DFT results

monoclinic ZrO2 (space group P21/c), Mg on Zr's site next to Ta on Zr's site, charge -2, spin 1/2, about C1 symmetry, nucleus: Zr with 7 O at 2.07 to 2.26 Å, 3.47 Å from the atom with the most spin
functional: DD-PBE0 on HSE06 geometries
remark: not checked against measurements
quadrupolar coupling constant of ⁹¹Zr: -20.5 MHz